Simulation summary

Formula, Space group, Method, Single-crystal elastic constant C11 [GPa], Single-crystal elastic constant C12 [GPa], Single-crystal elastic constant C13 [GPa], Single-crystal elastic constant C33 [GPa], Single-crystal elastic constant C44 [GPa], Single-crystal elastic constant C66 [GPa]
La2RhIr3Si4, P-4m2, r²SCAN, 246, 140, 128, 253, 80.4, 58.8